Relaxed structures from a DFT study of these cases:
- H2 adsorbed on amorphous WO3 with 4.1 OH per nm² (a model of tungsten's native oxide), carrying the product of O-H* + Ru(tmm)(CO)3 → O-Ru(CO)3(tmm·H)*
- the reaction Ru(CO)3(tmm·H)* + H2 → RuH(CO)3(tmm·H)* + H* (with that H on an atom that held the fragment) on amorphous WO3 with 4.1 OH per nm² (a model of tungsten's native oxide), carrying the product of O-H* + Ru(tmm)(CO)3 → O-Ru(CO)3(tmm·H)*
- the reaction Ru(CO)3(tmm·H)* + H2 → RuH(CO)3* + tmm·H2 on amorphous WO3 with 4.1 OH per nm² (a model of tungsten's native oxide), carrying the product of O-H* + Ru(tmm)(CO)3 → O-Ru(CO)3(tmm·H)*
- the reaction Ru(CO)3(tmm·H)* + H2 → Ru(CO)2(tmm·H)(H2)* + CO on amorphous WO3 with 4.1 OH per nm² (a model of tungsten's native oxide), carrying the product of O-H* + Ru(tmm)(CO)3 → O-Ru(CO)3(tmm·H)*

They can include metastable forms and reference structures, such as a clean host or a free molecule. Learned potentials proposed many of the starting structures, and made any amorphous part.

A slab (C7H14O78RuW24), relaxed in r2SCAN+rVV10 with the first 41 atoms held:
124
Lattice="13 0 0 -6.5 11.2583 0 0 0 30" pbc="T T F"
O 9.265 6.312 6
O 4.03 7.802 6.834
O 5.083 1.396 6.901
O 6.802 7.093 6.995
W 8.525 6.497 7.505
O 9.619 2.319 7.848
W 5.19 7.299 7.954
O -4.59 11.031 8.09
O 8.461 4.839 8.161
O -3.351 7.589 8.39
W 5.209 1.922 8.495
O -0.436 8.037 8.541
O 4.078 3.421 8.591
O 6.772 2.964 8.651
O 0 2.267 8.779
O 4.562 5.848 8.786
O 1.914 5.646 9.039
W 8.707 3.062 9.056
O 5.324 8.605 9.173
O 6.236 0.538 9.312
O -2.498 9.727 9.434
O 3.776 1.086 9.534
O 7.17 6.813 9.628
W -1.751 8.041 9.59
W 3.143 4.679 9.686
W -3.952 10.958 9.659
O -5.116 9.355 10.006
O -2.032 6.262 10.066
O 8.383 1.628 10.191
O 9.856 3.882 10.182
O 2.038 3.284 10.321
W 0.402 2.379 10.408
O 1.269 0.734 10.642
W 6.707 8.163 10.662
O -0.513 4.042 10.75
W 7.045 0.512 11.014
O 11.819 1.503 11.228
O 2.555 7.682 11.188
O 1.342 10.29 11.179
O 3.686 5.254 11.291
O -0.996 8.367 11.286
O 5.71 9.842 11.301
W -1.934 4.934 11.445
O 5.276 7.306 11.639
O 5.374 0.163 11.732
O -3.503 10.398 11.777
O 9.236 5.725 12.03
O 7.762 7.89 12.198
W 5.156 11.232 12.225
O -1.015 6.104 12.443
W 3.572 7.017 12.364
O 7.189 1.711 12.499
O 3.242 1.697 12.593
O 3.508 10.931 12.7
O 0.649 2.805 12.841
O 10.622 3.721 12.757
W 3.887 0.163 12.933
W -0.728 8.148 13.182
O 0.998 8.639 13.35
O 2.306 6.009 13.43
W 8.725 6.79 13.363
O -2.716 7.657 13.47
O 3.582 8.42 13.587
O -1.382 9.69 13.655
O 6.157 11.183 13.677
O 4.599 5.776 13.998
O 7.241 5.881 14.049
O 5.288 0.963 14.207
O 8.651 2.82 14.334
O 1.435 11.221 14.277
W 6.821 1.883 14.357
W 2.4 9.746 14.406
W 0.728 3.24 14.521
O -3.715 10.928 14.514
O 10.98 1.741 14.624
O 6.17 3.484 14.613
O 9.659 5.404 14.644
O 2.613 3.496 14.697
W 10.165 3.675 14.673
O -0.898 4.061 14.747
O -0.549 7.171 14.845
O 8.198 8.207 14.858
W 3.084 5.311 15.045
H -1.374 6.75 15.127
O 3.962 10.459 15.323
H 0.477 5.776 15.383
O 0.448 1.773 15.489
O 1.107 5.031 15.524
W 6.081 5.569 15.52
W 11.767 0.475 15.641
W -4.65 9.817 15.601
O 1.774 9.068 15.858
O 5.823 7.176 16.027
O 2.857 6.78 16.119
H 2.242 7.554 16.146
O 6.723 10.479 16.124
O 7.188 1.478 16.176
O 4.44 4.749 16.197
H 7.492 0.586 16.377
O 10.202 3.469 16.532
O 7.171 5.042 16.83
H 10.585 2.697 16.998
O -3.74 9.588 17.023
O 11.343 1.056 17.201
O -2.367 6.456 17.19
C -3.367 6.161 17.647
H 6.508 2.713 17.739
H 5.138 3.709 18.28
C 7.167 7.545 18.421
O 6.681 8.566 18.535
C 6.011 3.145 18.601
Ru 8.008 5.802 18.613
H 8.695 2.962 18.742
H 5.663 2.318 19.232
C 8.332 3.724 19.421
C 6.931 3.955 19.45
H 5.378 5.336 19.96
C 6.422 5.087 20.11
C 8.865 6.424 20.136
H 8.927 3.87 20.316
H 6.847 5.431 21.045
O -3.589 6.799 21.068
H 6.265 8.262 21.504
H 6.788 8.138 22.016

A slab (C7H12O78RuW24), relaxed in r2SCAN+rVV10 with the first 41 atoms held:
122
Lattice="13 0 0 -6.5 11.2583 0 0 0 30" pbc="T T F"
O 9.265 6.312 6
O 4.03 7.802 6.834
O 5.083 1.396 6.901
O 6.802 7.093 6.995
W 8.525 6.497 7.505
O 9.619 2.319 7.848
W 5.19 7.299 7.954
O -4.59 11.031 8.09
O 8.461 4.839 8.161
O -3.351 7.589 8.39
W 5.209 1.922 8.495
O -0.436 8.037 8.541
O 4.078 3.421 8.591
O 6.772 2.964 8.651
O 0 2.267 8.779
O 4.562 5.848 8.786
O 1.914 5.646 9.039
W 8.707 3.062 9.056
O 5.324 8.605 9.173
O 6.236 0.538 9.312
O -2.498 9.727 9.434
O 3.776 1.086 9.534
O 7.17 6.813 9.628
W -1.751 8.041 9.59
W 3.143 4.679 9.686
W -3.952 10.958 9.659
O -5.116 9.355 10.006
O -2.032 6.262 10.066
O 8.383 1.628 10.191
O 9.856 3.882 10.182
O 2.038 3.284 10.321
W 0.402 2.379 10.408
O 1.269 0.734 10.642
W 6.707 8.163 10.662
O -0.513 4.042 10.75
W 7.045 0.512 11.014
O 11.819 1.503 11.228
O 2.555 7.682 11.188
O 1.342 10.29 11.179
O 3.686 5.254 11.291
O -0.996 8.367 11.286
O 5.71 9.842 11.302
W -1.934 4.934 11.445
O 5.276 7.306 11.639
O 5.374 0.164 11.732
O -3.503 10.398 11.777
O 9.236 5.726 12.03
O 7.761 7.89 12.198
W 5.155 11.232 12.225
O -1.015 6.104 12.443
W 3.572 7.017 12.364
O 7.189 1.711 12.499
O 3.241 1.698 12.594
O 3.506 10.931 12.7
O 0.648 2.806 12.846
O 10.622 3.722 12.758
W 3.887 0.163 12.933
W -0.728 8.149 13.182
O 0.998 8.64 13.35
O 2.306 6.009 13.431
W 8.725 6.791 13.363
O -2.716 7.658 13.47
O 3.581 8.42 13.587
O -1.382 9.691 13.655
O 6.156 11.184 13.678
O 4.599 5.776 13.998
O 7.241 5.881 14.049
O 5.288 0.964 14.206
O 8.651 2.821 14.335
O 1.435 11.222 14.277
W 6.821 1.884 14.357
W 2.399 9.747 14.406
W 0.728 3.241 14.525
O -3.715 10.928 14.514
O 10.98 1.743 14.626
O 6.17 3.485 14.613
O 9.659 5.405 14.644
O 2.613 3.496 14.701
W 10.165 3.676 14.675
O -0.898 4.063 14.75
O -0.549 7.171 14.845
O 8.198 8.207 14.859
W 3.084 5.312 15.047
H -1.374 6.751 15.127
O 3.961 10.46 15.324
H 0.477 5.777 15.386
O 0.448 1.774 15.493
O 1.108 5.033 15.527
W 6.082 5.57 15.52
W 11.766 0.476 15.642
W -4.65 9.817 15.602
O 1.773 9.068 15.858
O 5.823 7.177 16.025
O 2.859 6.781 16.12
H 2.244 7.556 16.148
O 6.722 10.479 16.123
O 7.187 1.478 16.176
O 4.441 4.75 16.198
H 7.491 0.586 16.377
O 10.201 3.471 16.534
O 7.172 5.047 16.831
H 10.584 2.699 16.999
O -3.742 9.589 17.024
O 11.341 1.056 17.203
O -2.37 6.469 17.188
C -3.371 6.177 17.647
H 6.538 2.71 17.753
H 5.155 3.7 18.273
C 7.153 7.557 18.415
O 6.665 8.576 18.536
C 6.03 3.145 18.607
Ru 8.003 5.818 18.611
H 8.713 2.983 18.774
H 5.682 2.322 19.242
C 8.338 3.749 19.442
C 6.936 3.97 19.456
H 5.368 5.344 19.939
C 6.412 5.105 20.102
C 8.85 6.457 20.133
H 8.926 3.91 20.339
H 6.825 5.458 21.039
O -3.616 6.846 21.066

A slab (C6H14O77RuW24), relaxed in r2SCAN+rVV10 with the first 41 atoms held:
122
Lattice="13 0 0 -6.5 11.2583 0 0 0 30" pbc="T T F"
O 9.265 6.312 6
O 4.03 7.802 6.834
O 5.083 1.396 6.901
O 6.802 7.093 6.995
W 8.525 6.497 7.505
O 9.619 2.319 7.848
W 5.19 7.299 7.954
O -4.59 11.031 8.09
O 8.461 4.839 8.161
O -3.351 7.589 8.39
W 5.209 1.922 8.495
O -0.436 8.037 8.541
O 4.078 3.421 8.591
O 6.772 2.964 8.651
O 0 2.267 8.779
O 4.562 5.848 8.786
O 1.914 5.646 9.039
W 8.707 3.062 9.056
O 5.324 8.605 9.173
O 6.236 0.538 9.312
O -2.498 9.727 9.434
O 3.776 1.086 9.534
O 7.17 6.813 9.628
W -1.751 8.041 9.59
W 3.143 4.679 9.686
W -3.952 10.958 9.659
O -5.116 9.355 10.006
O -2.032 6.262 10.066
O 8.383 1.628 10.191
O 9.856 3.882 10.182
O 2.038 3.284 10.321
W 0.402 2.379 10.408
O 1.269 0.734 10.642
W 6.707 8.163 10.662
O -0.513 4.042 10.75
W 7.045 0.512 11.014
O 11.819 1.503 11.228
O 2.555 7.682 11.188
O 1.342 10.29 11.179
O 3.686 5.254 11.291
O -0.996 8.367 11.286
O 5.694 9.836 11.312
W -1.933 4.937 11.448
O 5.281 7.298 11.641
O 5.366 0.177 11.725
O -3.505 10.398 11.771
O 9.243 5.75 12.017
O 7.766 7.908 12.193
W 5.136 11.234 12.226
O -1.01 6.106 12.447
W 3.579 7.027 12.363
O 7.233 1.652 12.524
O 3.236 1.705 12.591
O 3.487 10.947 12.715
O 10.601 3.736 12.764
W 3.878 0.169 12.927
O 0.646 2.822 12.85
W -0.718 8.156 13.183
O 1.006 8.661 13.344
W 8.735 6.807 13.356
O 2.338 6.013 13.457
O -2.707 7.663 13.479
O 3.591 8.431 13.58
O -1.385 9.692 13.644
O 6.138 11.199 13.676
O 4.625 5.81 14.04
O 7.216 5.896 13.992
O 5.284 0.936 14.201
W 6.804 1.873 14.361
O 8.628 2.825 14.371
O 6.105 3.479 14.435
W 2.402 9.749 14.428
O 1.428 11.224 14.379
W 0.714 3.258 14.53
O -3.734 10.934 14.499
O 10.957 1.758 14.637
O 9.624 5.414 14.628
O 2.604 3.5 14.717
W 10.144 3.688 14.688
O -0.911 4.075 14.748
O 8.183 8.214 14.848
O -0.53 7.203 14.858
W 3.095 5.305 15.071
H -1.361 6.886 15.239
O 3.964 10.461 15.334
H 0.478 5.805 15.37
O 0.429 1.786 15.493
O 1.106 5.056 15.515
W 6.126 5.422 15.451
W -4.673 9.829 15.591
W 11.755 0.496 15.651
O 1.809 9.001 15.859
O 6.7 10.483 16.125
O 7.066 1.589 16.206
O 4.469 4.684 16.175
O 2.905 6.739 16.195
H 2.302 7.53 16.198
O 6.085 6.956 16.283
H 7.385 0.742 16.535
O 10.209 3.51 16.541
O 7.264 4.616 16.568
H 10.577 2.747 17.031
O -3.762 9.618 17.011
O -2.612 6.813 17.078
O 11.328 1.067 17.211
C -3.699 6.592 17.371
Ru 7.618 6.199 17.96
H 6.536 3.161 18.446
H 5.664 6.042 18.443
H 9.102 4.172 18.609
H 5.987 5.559 18.952
C 7.793 7.583 19.164
H 7.658 2.163 19.327
C 8.583 4.849 19.29
C 6.907 2.949 19.453
H 9.298 5.377 19.917
O 7.912 8.426 19.932
H 6.093 2.556 20.061
C 7.541 4.156 20.082
C 7.194 4.587 21.303
H 7.675 5.448 21.753
H 6.427 4.087 21.883

A slab (C6H14O77RuW24), relaxed in r2SCAN+rVV10 with the first 41 atoms held:
122
Lattice="13 0 0 -6.5 11.2583 0 0 0 30" pbc="T T F"
O 9.265 6.312 6
O 4.03 7.802 6.834
O 5.083 1.396 6.901
O 6.802 7.093 6.995
W 8.525 6.497 7.505
O 9.619 2.319 7.848
W 5.19 7.299 7.954
O -4.59 11.031 8.09
O 8.461 4.839 8.161
O -3.351 7.589 8.39
W 5.209 1.922 8.495
O -0.436 8.037 8.541
O 4.078 3.421 8.591
O 6.772 2.964 8.651
O 0 2.267 8.779
O 4.562 5.848 8.786
O 1.914 5.646 9.039
W 8.707 3.062 9.056
O 5.324 8.605 9.173
O 6.236 0.538 9.312
O -2.498 9.727 9.434
O 3.776 1.086 9.534
O 7.17 6.813 9.628
W -1.751 8.041 9.59
W 3.143 4.679 9.686
W -3.952 10.958 9.659
O -5.116 9.355 10.006
O -2.032 6.262 10.066
O 8.383 1.628 10.191
O 9.856 3.882 10.182
O 2.038 3.284 10.321
W 0.402 2.379 10.408
O 1.269 0.734 10.642
W 6.707 8.163 10.662
O -0.513 4.042 10.75
W 7.045 0.512 11.014
O 11.819 1.503 11.228
O 2.555 7.682 11.188
O 1.342 10.29 11.179
O 3.686 5.254 11.291
O -0.996 8.367 11.286
O 5.708 9.844 11.304
W -1.932 4.935 11.446
O 5.278 7.308 11.642
O 5.371 0.166 11.73
O -3.504 10.401 11.779
O 9.238 5.726 12.028
O 7.771 7.897 12.19
W 5.154 11.233 12.228
O -1.014 6.106 12.443
W 3.571 7.017 12.366
O 7.194 1.701 12.501
O 3.241 1.703 12.589
O 3.505 10.934 12.703
O 10.626 3.728 12.764
W 3.886 0.17 12.931
O 0.641 2.816 12.855
W -0.73 8.152 13.182
O 0.995 8.648 13.35
O 2.308 6.01 13.436
W 8.725 6.792 13.357
O -2.715 7.657 13.477
O 3.58 8.421 13.587
O -1.386 9.693 13.654
O 6.156 11.18 13.681
O 4.599 5.771 13.989
O 7.229 5.891 14.018
O 5.286 0.965 14.205
O 8.648 2.82 14.326
O 1.434 11.225 14.298
W 6.819 1.885 14.357
W 2.396 9.746 14.41
W 0.723 3.245 14.536
O -3.717 10.94 14.515
O 10.977 1.741 14.622
O 6.169 3.489 14.59
O 2.613 3.491 14.708
W 10.157 3.678 14.68
O 9.649 5.408 14.653
O -0.905 4.062 14.772
O -0.544 7.174 14.843
O 8.181 8.22 14.843
W 3.096 5.305 15.045
H -1.362 6.737 15.121
O 3.961 10.458 15.325
H 0.486 5.784 15.387
O 0.444 1.772 15.498
O 1.114 5.037 15.525
W 6.096 5.563 15.508
W 11.761 0.478 15.641
W -4.66 9.825 15.591
O 1.78 9.053 15.859
O 5.821 7.164 16.027
O 2.877 6.77 16.126
O 6.714 10.475 16.133
O 7.168 1.502 16.183
O 4.463 4.739 16.192
H 2.264 7.546 16.15
H 7.479 0.615 16.395
O 10.173 3.447 16.533
O 7.26 5.062 16.761
H 10.557 2.675 17
O -3.759 9.573 17.016
O 11.333 1.054 17.202
O -2.083 6.257 17.284
H 7.878 7.506 17.639
C -3.15 6.095 17.651
H 6.782 2.792 17.888
H 7.142 7.361 18.006
H 5.302 3.706 18.246
Ru 8.135 5.941 18.476
C 6.199 3.262 18.675
H 8.845 3.228 19.063
H 5.887 2.476 19.372
C 6.995 4.238 19.473
C 8.409 4.069 19.591
H 5.375 5.622 19.635
C 6.403 5.427 19.916
C 8.837 6.823 19.932
H 8.912 4.332 20.515
H 6.746 5.93 20.812
O -3.731 7.373 20.839
